DFT results

Within DFT-PBEsol, a neutral lithium interstitial defect in HgCdMg$_2$Te$_4$ [#38] (32-atom host supercell) is found to have a theoretical widest gap near the Fermi level of 0.823 eV and a theoretical gap between filled and empty levels of 0.000 eV.